{"formula": "amorphous Ta2O5 with 4.7 OH per nm²", "case": "etch step *Ta + *OH + HCl(g) + H2O(g) → *Ta-Cl + H2O(g) + H2O(g) (HCl turning OH into H2O, with H2O as the proton's relay), at a site with one Ta that starts bonded to O at 1.90, O at 1.90, O at 1.90, O at 2.04, O at 2.09 and O at 2.10 Å, 1.27 nm² cell", "xc": "r2SCAN+rVV10", "remark": "one patch of a glass that a learned potential made; the surface is metastable, as it has a lower form", "zero-point contribution to the pre-reaction co-adsorption energy of the two molecules [eV]": 0.17, "ΔE_ZPE (separated reactants → separated products) [eV]": 0.07}